DFT results

clean TiN(100) versus amorphous SiO2 with a surface OH density of 4.1 per nm², initial uptake of tetrakis(dimethylamido)molybdenum after the inhibitor butanethiol (100 Pa; a full layer wherever it stays), precursor partial pressure 10 Pa by transition-state theory on r2SCAN+rVV10 (no better than guessing on published processes) (remark: this method missed its lab check on sticking probabilities; first steps on ideal surfaces, not a film's selectivity; one patch of a glass that a learned potential made; the slab has a lower form; this approach missed its lab check on selectivity; uptake on SiO2 may be too high; uptake on TiN(100) may be too low) => orders of magnitude in uptake-rate ratio, TiN(100) over SiO2, at 150 °C -77.8, orders of magnitude in uptake-rate ratio, TiN(100) over SiO2, at 250 °C -65.0, orders of magnitude in uptake-rate ratio, TiN(100) over SiO2, at 350 °C -56.3